post-abstraction complex for GaF3 + GeH3 → GaF2 + GeH3F (gas phase), doublet by ωB97X-D3(BJ) → entropy difference ΔS vs. free reactants (298 K, 1 bar) -129.0 J/(mol K), net Hirshfeld charge on the first reactant moiety -0.35 e, total spin population on the atoms of the first reactant 0.99